DD-RSH-CAM run on stibnite (antimony sulfide), Kᵢ (remark: this charge state isn't settled) finished: d_min(K–S), q = -1 = 2.85 Å